DFT results

GFN1-xTB (tight binding) gives ordered Sn$_{0.3125}$Ge$_{0.6875}$ in Pmm2 ((010) biaxial strain, ε = +1.5%) a V/N of 27.0 A^3/atom. PBE predicts that magnesium tin nitride (MgSnN$_{2}$) in P3m1 (remark: without LO-TO splitting) has an ω$_{max}$(Γ) of 639 cm^-1. r²SCAN gives the Ag-Cu-In compound AgCu$_{2}$In in F$\bar{4}$3m (at 6 gigapascals) a density of electronic states g(E) within roughly 0.2 eV on either side of the Fermi level of 0.249 states/eV per atom and a Fermi velocity averaged over the Fermi surface of 13.60 10⁵ m/s. r²SCAN gives PdCoOTe in R3m a density of electronic states g(E) within roughly 0.2 eV on either side of the Fermi level of 0.461 states/eV per atom, a Fermi velocity averaged over the Fermi surface of 4.749 10⁵ m/s, a near-E$_{F}$ spin polarization of -37.04 % and a max. atomic spin moment m$_{s}$ of 2.374 Bohr magnetons. EAM (force field) gives the Ti-Ta-Al compound TiTaAl$_{2}$ in P2/m a lowest zone-center optical phonon frequency (negative if imaginary) of -63.48 cm^-1. PBE gives a nanosheet of hafnium diselenide (HfSe$_{2}$) (isotropic in-plane strain of +0.5%) an elastic strain energy of 0.669 meV/atom and a mean in-plane 2D stress (positive = tensile) of 0.551 N/m. PBE gives ordered GeCd$_{0.5}$Zn$_{0.5}$O$_{2}$ in Cm a hole effective mass m$_{h}$* harmonically averaged over directions of 0.960 m_e. PET-OMat-S (machine-learned potential) gives wurtzite ZnS in P63mc (+2% biaxial strain in the (10-10) plane, other dimensions held) an elastic strain energy of 8.024 meV/atom and a mean in-plane stress σ$_{∥}$ (positive = tensile) of 2.995 GPa. HSE06 gives CuAu-ordered GaSb$_{0.5}$As$_{0.5}$ in P$\bar{4}$m2 (+1% (001) biaxial strain, out-of-plane dimension fixed) a computed direct gap E$_{g}$,dir of 0.282 eV. Experimentally, unstrained GaSb0.5As0.5 (alloy, F-43m) has a band gap of 0.81 eV. PBEsol predicts that TiTaGe$_{2}$ (titanium tantalum germanide) in Pmm2 has a formation energy of -0.36 eV/atom. LDA predicts that B2PAs in P-4m2 has an arithmetic mean of the Voigt and Reuss shear moduli of 143.6 GPa, an isotropic Young's modulus in the Voigt–Reuss–Hill (VRH) scheme of 328.8 GPa, a single-crystal elastic constant C11 of 362.8 GPa, a single-crystal elastic constant C12 of 25.31 GPa and a single-crystal elastic constant C13 of 76.32 GPa. LDA predicts that PbTiO2S in P4/mmm has a V/N of 14.7 A^3/atom. GFN1-xTB (tight binding) gives ZrSi5N8 in Pm a V/N of 12.0 A^3/atom. PBEsol gives TaWP2Cl2 in P-6m2 (remark: doubtful: the k-mesh, or the interpolation on it, may be too coarse) a density of electronic states g(E) within roughly 0.2 eV on either side of the Fermi level of 0.531 states/eV per atom. PBEsol predicts that the Ti-W-Al compound TiWAl in Fmm2 (-2.4% uniaxial deformation along [010]) has a lattice parameter a of 4.626 angstrom, a lattice constant b of 13.63 angstrom, a c of 8.834 angstrom, a ρ$_{calc}$ of 9.256 g/cm³, a mean NN distance of 2.653 angstrom and a distance from titanium to the closest atom in its first coordination shell of 2.656 angstrom. PBEsol predicts that Li$_{2}$FeS$_{3}$ (lithium iron sulfide) in C2/m has a net magnetization of 0.33 μ_B/atom. PBEsol gives C14 NbMn$_{2}$ a density of electronic states g(E) within roughly 0.4 eV on either side of the Fermi level of 1.456 states/eV per atom. r²SCAN predicts that Al$_{3}$As$_{2}$Sb in I$\bar{4}$m2 (-0.75% uniaxial deformation along [001]) has a mean strain normal to the load axis of 0.243 %. MACE-MPA-0 (machine-learned potential) gives SnSiO4 in C2/m a formation energy of -2.18 eV/atom. GFN1-xTB (tight binding) gives AlW7 in Cmmm a V/N of 16.8 A^3/atom. PBE predicts that Cd2SnGeO6 in R3 (-0.5% biaxial strain in the (0001) plane) has a hole effective mass m$_{h}$* harmonically averaged over directions of 1.965 m_e, an elastic strain energy of 0.695 meV/atom and a mean in-plane stress σ$_{∥}$ (positive = tensile) of -1.710 GPa. PBE gives ordered In$_{0.2}$Ga$_{0.8}$P in Imm2 a computed energy band gap of 1.18 eV. revPBE predicts that ordered Sc$_{0.75}$Ga$_{0.25}$N in C2/m has a hole effective mass m$_{h}$* harmonically averaged over directions of 0.474 m_e. PBEsol gives the Ru-Al compound RuAl$_{2}$ in I4/mmm (at 4 gigapascals) a lowest zone-center optical phonon frequency (negative if imaginary) of 270.3 cm^-1.